Compound  Space group  Theory  Energy spacing of the two uppermost valence bands [eV]
Na6MoAs4  P63mc  r2SCAN+rVV10  0.00